Calculations on Cr at the Ga position in β-Ga2O3 (on the Ga site with 4 O neighbours at a mean 1.84 Å, net spin 1 μB at charge +2 and 2 μB at charge +1, in a metastable form at charge +1) with r²SCAN (remark: from an extrapolated curve; such barriers missed their lab check, and real ones can be far lower) yield an electron capture barrier E_b (classical, CCD, initial charge state q = +2) of 0.37 eV.
Calculations on the reaction C5H13O2Si* → C3H7* + C2H6O2Si* at a full inhibitor layer of trimethoxy(propyl)silane (bound by Si(nPr)(OMe)3 → SiC5H13O2* + CH3O*; 1.3 per nm²) on clean TiSi2(001) with the C54 structure (1.57 nm² cell) with transition-state theory on rev-vdW-DF2//r²SCAN+rVV10 (remark: r2SCAN+rVV10 missed its lab check on layers' densities and losses; other bonds change too; the products may lie far above their lowest places; the slab has a lower form) yield a base-10 logarithm of the reverse rate coefficient in s⁻¹ at 250 °C of 5.8.
Calculations on α-cristobalite SiO2(101) (4.9 single silanols nm⁻²) following replacement of 3.7 OH nm⁻² by F (1.63 nm² cell) with rev-vdW-DF2//r²SCAN+rVV10 yield a vacuum level offset between the modified and unmodified surfaces (modified minus unmodified), referenced to the bulk-like region of the slab of 0.65 eV.
Calculations on P at the Ge position in rutile GeO2 (charge +1, no free-carrier scattering, 1e20 defects/cm³) with PBEsol (partly with r²SCAN force constants) + T-matrix and Boltzmann transport (remark: the same calculation in r2SCAN missed its lab check on dopants that give free carriers; the defect's scattering is probably a little low) yield an average phonon-defect scattering rate at 1.5 THz due to force-constant changes only of 0.13 ns⁻¹, an average phonon-defect scattering rate at 2 THz due to force-constant changes only of 0.42 ns⁻¹, an average phonon-defect scattering rate at 3 THz due to force-constant changes only of 2.6 ns⁻¹, an average phonon-defect scattering rate at 4 THz due to force-constant changes only of 14 ns⁻¹, an average phonon-defect scattering rate at 6 THz due to force-constant changes only of 50 ns⁻¹ and an average phonon-defect scattering rate at 8 THz due to force-constant changes only of 51 ns⁻¹.
Calculations on hydrogen interstitial (H_i) in a-InGaZnO4 quenched at a rate of 270 K/ps (charge +1, as a hydroxyl whose O is bonded to Zn at 2.05 Å, Ga at 2.06 Å, In at 2.59 Å, with the next O 2.23 Å from H) with r²SCAN (remark: a learned potential made the glass; this method's wavenumbers just missed their lab check) yield a harmonic ν(O-H) of 3566 1/cm, a length of the O–H bond of 0.976 angstrom and a Bader charge of the hydrogen atom of 0.60 e.
With PBEsol, we obtain for anatase-phase TiO2 in which 2 Ga and 1 W replace Ti atoms in a cell of 8 formula units (lowest arrangement found, stress-free) (remark: the same calculation in r2SCAN+rVV10 missed its lab check; these methods wrongly put other TiO2 phases below rutile) an E − E_rutile of -18.2 meV per formula unit.
With HSE06 on r²SCAN geometries, we obtain for an O atom (bonded to 2 In and 2 Zn; 3.25 Å from the defect) at an O vacancy (charge 0; the missing O was bonded to 2 In, 1 Ga and 1 Zn; nearest metals Ga at 1.8 Å, In at 2.1 Å, In at 2.1 Å, Zn at 2.5 Å and Ga at 3.5 Å) in a-InGaZnO (In:Ga:Zn = 5:1:3) (remark: such values missed their lab check; a learned potential made the glass) a ¹⁷O C_Q of 2.04 MHz.
With scalar-relativistic r²SCAN, we obtain for an isolated neutral Li–Pd atom pair (lowest electronic state found, head-on collision, by centre-of-mass energy) (remark: not checked against measurements) a classical turning point at 1 eV of 1.494 angstrom, a classical turning point at 3 eV of 1.366 angstrom, a classical turning point at 10 eV of 1.158 angstrom, a classical turning point at 30 eV of 0.945 angstrom, a classical turning point at 100 eV of 0.704 angstrom and a classical turning point at 300 eV of 0.500 angstrom.